{"formula": "Pt2Co4RuPd", "sg": "P2/m, No. 10", "xc": "PBEsol", "density [g/cm³]": 13.60, "mean distance to the nearest neighbour [Å]": 2.582, "lattice constant a [Å]": 4.596, "lattice constant b [Å]": 2.634, "lattice constant c [Å]": 8.545, "β of the conventional cell [°]": 100.2}
{"formula": "ReWS2Se2", "sg": "P-6m2, No. 187", "xc": "rev-vdW-DF2", "density [g/cm³]": 8.416, "mean distance to the nearest neighbour [Å]": 2.471, "lattice constant a [Å]": 3.293, "lattice constant c [Å]": 12.44, "mean distance from the W site to its 6 nearest neighbours [Å]": 2.544}
{"formula": "FeZnO2", "sg": "P4/mmm, No. 123", "xc": "PBEsol", "density [g/cm³]": 6.523, "mean distance to the nearest neighbour [Å]": 2.111, "lattice constant a [Å]": 2.985, "lattice constant c [Å]": 4.378, "mean distance from the Fe site to its 6 nearest neighbours [Å]": 2.137}
{"formula": "Mg2Pb3S4Se", "sg": "R3m, No. 160", "xc": "PBE", "density [g/cm³]": 6.096, "mean distance to the nearest neighbour [Å]": 2.815, "lattice constant a [Å]": 4.043, "lattice constant c [Å]": 50.66, "mean distance from the Mg site to its 6 nearest neighbours [Å]": 2.727}
{"formula": "BaSrHfSnO6", "sg": "Pmmm", "xc": "PBE", "density [g/cm³]": 7.163, "mean distance to the nearest neighbour [Å]": 2.245, "lattice constant a [Å]": 4.168, "lattice constant b [Å]": 5.855, "lattice constant c [Å]": 5.872, "mean distance from the Sn site to its 5 nearest neighbours [Å]": 2.077}
{"formula": "RhMn3N", "sg": "Pm-3m, No. 221", "case": "(001) in-plane biaxial strain of +3.6%", "xc": "PBEsol", "remark": "doubtful", "density [g/cm³]": 8.712, "mean distance to the nearest neighbour [Å]": 2.026, "shortest distance from Mn to its first shell of neighbours [Å]": 1.822, "longest distance from Mn to its first shell of neighbours [Å]": 1.920, "strain normal to the (001) plane [%]": -1.691}
{"formula": "cubic perovskite NbKO3", "case": "(001) in-plane biaxial strain of +2.25%", "xc": "PBEsol", "density [g/cm³]": 4.554, "mean distance to the nearest neighbour [Å]": 2.173, "shortest distance from K to its first shell of neighbours [Å]": 2.839, "longest distance from K to its first shell of neighbours [Å]": 2.881, "strain normal to the (001) plane [%]": -0.771, "experiment": "unstrained NbKO3 (cubic perovskite, Pm-3m): density 4.634 g/cm³ (calculated from crystal structure)"}
{"formula": "SnGe2C3", "sg": "Cc, No. 9", "case": "P1-ordered", "xc": "PBEsol", "density [g/cm³]": 6.323, "mean distance to the nearest neighbour [Å]": 2.003, "lattice constant a [Å]": 5.777, "lattice constant b [Å]": 10.02, "lattice constant c [Å]": 5.765, "β of the conventional cell [°]": 109.2}
{"formula": "W2Ni", "sg": "Fm-3m, No. 225", "xc": "PBEsol", "density [g/cm³]": 15.18, "mean distance to the nearest neighbour [Å]": 2.474, "lattice constant a [Å]": 5.713, "mean distance from the W site to its 4 nearest neighbours [Å]": 2.474}
{"formula": "Ni2NBr", "sg": "P-6m2, No. 187", "case": "10 GPa", "xc": "PBEsol", "density [g/cm³]": 7.720, "mean distance to the nearest neighbour [Å]": 2.161, "mean distance from the N site to its 6 nearest neighbours [Å]": 2.025}
{"formula": "TiVO4", "sg": "Pmn21", "xc": "PBE", "density [g/cm³]": 3.931, "mean distance to the nearest neighbour [Å]": 1.866, "lattice constant a [Å]": 3.843, "lattice constant b [Å]": 3.703, "lattice constant c [Å]": 9.665, "shortest distance from V to another atom [Å]": 1.760}
{"formula": "CoAg3", "sg": "R-3m", "xc": "PBE", "density [g/cm³]": 9.799, "mean distance to the nearest neighbour [Å]": 2.765, "lattice constant a [Å]": 2.827, "lattice constant c [Å]": 28.09, "mean distance from the Ag site to its 12 nearest neighbours [Å]": 2.860}
{"formula": "CdS", "sg": "P63mc", "xc": "PBEsol", "density [g/cm³]": 4.874, "mean distance to the nearest neighbour [Å]": 2.519, "lattice constant a [Å]": 4.115, "lattice constant c [Å]": 26.85, "mean distance from the Cd site to its 4 nearest neighbours [Å]": 2.519, "experiment": "CdS (phase not stated): density 4.82 g/cm³ (single crystal, hexagonal, class 6mm)"}
{"formula": "CuGeSSe", "sg": "Pmn21, No. 31", "xc": "rev-vdW-DF2", "density [g/cm³]": 4.827, "mean distance to the nearest neighbour [Å]": 2.327, "lattice constant a [Å]": 3.821, "lattice constant b [Å]": 9.579, "lattice constant c [Å]": 4.647, "mean distance from the Cu site to its 3 nearest neighbours [Å]": 2.236}
{"formula": "Hf2GaAgO6", "sg": "P4/mmm, No. 123", "xc": "PBEsol", "density [g/cm³]": 8.055, "mean distance to the nearest neighbour [Å]": 2.163, "lattice constant a [Å]": 4.003, "lattice constant c [Å]": 8.111, "mean distance from the Hf site to its 6 nearest neighbours [Å]": 2.030}
{"formula": "Pb2ScVO6", "sg": "P4/mmm", "xc": "PBEsol", "density [g/cm³]": 8.111, "mean distance to the nearest neighbour [Å]": 2.077, "lattice constant a [Å]": 3.982, "lattice constant c [Å]": 7.829, "mean distance from the Sc site to its 6 nearest neighbours [Å]": 2.036}
{"formula": "Laves phase Bi2K", "case": "(001) in-plane biaxial strain of +2.4%", "xc": "r²SCAN", "remark": "doubtful: the k-mesh, or the interpolation on it, may be too coarse", "density [g/cm³]": 6.928, "mean distance to the nearest neighbour [Å]": 3.518, "shortest distance from K to its first shell of neighbours [Å]": 3.852, "longest distance from K to its first shell of neighbours [Å]": 4.147, "strain normal to the (001) plane [%]": -3.778}
{"formula": "Zn4SeTe3", "sg": "P3m1", "xc": "PBE", "density [g/cm³]": 5.353, "mean distance to the nearest neighbour [Å]": 2.602, "lattice constant a [Å]": 4.289, "lattice constant c [Å]": 14.08, "mean distance from the Zn site to its 4 nearest neighbours [Å]": 2.632}
{"formula": "Ga2ZnS4", "sg": "I-42m, No. 121", "xc": "PBE+D3(BJ)", "density [g/cm³]": 3.884, "mean distance to the nearest neighbour [Å]": 2.303, "lattice constant a [Å]": 5.167, "lattice constant c [Å]": 10.66, "shortest distance from Ga to another atom [Å]": 2.298, "experiment": "a = 5.297 Å (tetragonal, powder, XRD); Ga2ZnS4 (phase not stated): density 3.8 g/cm³ (defect chalcopyrite structure uncertain)"}
{"formula": "ordered Ba0.5Sr0.5TiO3", "sg": "Fm-3m, No. 225", "case": "-0.5% strain applied along the [110] axis", "xc": "r²SCAN", "density [g/cm³]": 5.597, "mean distance to the nearest neighbour [Å]": 2.138, "shortest distance from O to its first shell of neighbours [Å]": 1.975, "longest distance from O to its first shell of neighbours [Å]": 1.981, "mean transverse strain [%]": 0.114}
{"formula": "Ir6HfBaSi4", "sg": "P6/mmm, No. 191", "xc": "PBEsol", "density [g/cm³]": 13.43, "mean distance to the nearest neighbour [Å]": 2.540, "lattice constant a [Å]": 5.537, "lattice constant c [Å]": 7.366, "mean distance from the Hf site to its 20 nearest neighbours [Å]": 3.301}
{"formula": "Ta3CaPb2O9", "sg": "P4/mmm, No. 123", "xc": "PBEsol", "density [g/cm³]": 9.714, "mean distance to the nearest neighbour [Å]": 2.160, "lattice constant a [Å]": 4.020, "lattice constant c [Å]": 12.07, "mean distance from the Pb site to its 12 nearest neighbours [Å]": 2.878}
{"formula": "PtS2", "sg": "P-3m1, No. 164", "xc": "PBE+D3(BJ)", "density [g/cm³]": 8.315, "mean distance to the nearest neighbour [Å]": 2.392, "lattice constant a [Å]": 3.579, "lattice constant c [Å]": 4.665, "shortest distance from Pt to another atom [Å]": 2.392, "experiment": "density 7.66 g/cm³ (298 K), a = 3.544, c = 5.029 Å (CdI2 type)"}
{"formula": "SnSrNa2S4", "sg": "I-42m, No. 121", "xc": "r²SCAN", "density [g/cm³]": 3.111, "mean distance to the nearest neighbour [Å]": 2.566, "lattice constant a [Å]": 7.286, "lattice constant c [Å]": 7.652, "mean distance from the Sn site to its 4 nearest neighbours [Å]": 2.399, "experiment": "SnSrNa2S4 (trigonal, R3c): density 3.248 g/cm³ (calculated from X-ray cell)"}